First-principles data

Within HSE06 trap levels in multiphonon rate equations with Poisson's equation, isolated zirconium in 2-nm-thick HfO2 atop 1.6-nm-thick SiO2 with a dipole potential step of +0.3 V is found to have a log10 threshold voltage drift (mV) of -0.677.